First-principles data

With HSE06-D3(BJ)//r2SCAN+rVV10 with a ωB97M-V cluster correction, we obtain for the etch step (*O)2(*S)SiF + H(g) → (*O)2SiHF + *S• (H• breaking the Si-S back bond, from the Si side; S in place of one of the site's O neighbours) on α-cristobalite SiO$_2$(101) slab terminated by 4.9 single Si–OH groups per nm² of surface (A$_{cell}$ = 1.63 nm²) (remark: r2SCAN+rVV10 missed its lab check on barriers; a lower path may exist; semilocal DFT tends to lower or remove radicals' barriers) an activation barrier (from the adsorbed state) of 0.49 eV, a transition-state energy (relative to the separated reactants) of 0.51 eV, a reverse barrier of 0.17 eV and an overall barrier (largest rise from any state to a later one) of 0.51 eV.